Computed values

DFT (PBE) predicts that Ca$_2$MnAsCl$_3$ [P4/mmm] has a calculated band gap E$_g$ of 1.4 eV.
DFT (r2SCAN) gives SrAc2O4 [I-42d] a calculated band gap E$_g$ of 4.5 eV.
DFT (r2SCAN) gives the Cs-Pd-Tl-Pb compound CsPd$_3$Tl$_3$Pb$_2$ [P$\bar{3}$m1] a calculated band gap E$_g$ of 0.0 eV.
DFT (PBE) predicts that lanthanum nickel phosphide (La$_5$Ni$_4$P$_5$) [R$\bar{3}$m] has a calculated band gap E$_g$ of 0.0 eV.